Computed values

At the MS2 level, Re2SSe3 [P3m1] shows a near-Fermi-level density of states (DOS, window half-width ≈ 0.4 eV) of 0.689 states/eV per atom.
According to DFT (PBE), C2MoSi [P-4m2] has an E_form of 0.39 eV/atom.